Calculated properties

Compound  Symmetry  Case  Theory  Remark  Result
beta-Si3N4  P63/m  Re on Si's site, net spin 0 μB at charge -1 and 1 μB at charge -2, in a metastable form at charge -2  HISS  one charge is never the lowest (negative U)  mass-weighted lattice relaxation ΔQ between the -1 and -2 charge states 3.03 amu^½ Å; maximum displacement of any atom between the q = -1 and q = -2 geometries 0.20 Å
alpha-quartz SiO2  -  oxygen–silicon divacancy, total magnetization (μB): 0 for q = +2, 1 for q = +1, metastable minimum for q = +1  r2SCAN meta-GGA  one charge is never the lowest (negative U); an unsure charge correction  mass-weighted lattice relaxation ΔQ between the +2 and +1 charge states 3.51 amu^½ Å; maximum displacement of any atom between the q = +2 and q = +1 geometries 0.49 Å
monoclinic HfO2  P21/c  interstitial Ta, net spin 0 μB at charge +5 and 1 μB at charge +4  DD-r2SCAN  the same atoms are lower as another defect; an unsure charge correction  mass-weighted lattice relaxation ΔQ between the +5 and +4 charge states 2.13 amu^½ Å; maximum displacement of any atom between the q = +5 and q = +4 geometries 0.10 Å
Si  -  Zr at an interstitial site, N↑ − N↓ equivalent to 3 μB at q = +1 and 2 μB at q = 0  HISS  the spin is unsure  mass-weighted lattice relaxation ΔQ between the +1 and 0 charge states 0.80 amu^½ Å; maximum displacement of any atom between the q = +1 and q = 0 geometries 0.04 Å
InGaZnO4  #10  Pt substitutional on Ga, cation-ordered structure, total magnetic moment 0 μB for q = +1 and 1 μB for q = 0  r2SCAN meta-GGA  -  mass-weighted lattice relaxation ΔQ between the +1 and 0 charge states 2.39 amu^½ Å; maximum displacement of any atom between the q = +1 and q = 0 geometries 0.20 Å
GaN  -  complex of a Sn substitutional on Ga and a missing Ga atom, N↑ − N↓ equivalent to 3 μB at q = +1 and 2 μB at q = 0  DD-r2SCAN  the spin is unsure  mass-weighted lattice relaxation ΔQ between the +1 and 0 charge states 1.98 amu^½ Å; maximum displacement of any atom between the q = +1 and q = 0 geometries 0.14 Å
sapphire (Al2O3)  -  Cr substitutional on Al, N↑ − N↓ equivalent to 4 μB at q = -1 and 5 μB at q = -2  HISS  -  mass-weighted lattice relaxation ΔQ between the -1 and -2 charge states 3.38 amu^½ Å; maximum displacement of any atom between the q = -1 and q = -2 geometries 0.41 Å
4H-SiC  -  N at an interstitial site, N↑ − N↓ equivalent to 0 μB at q = +1 and 1 μB at q = 0  HISS  -  mass-weighted lattice relaxation ΔQ between the +1 and 0 charge states 0.75 amu^½ Å; maximum displacement of any atom between the q = +1 and q = 0 geometries 0.08 Å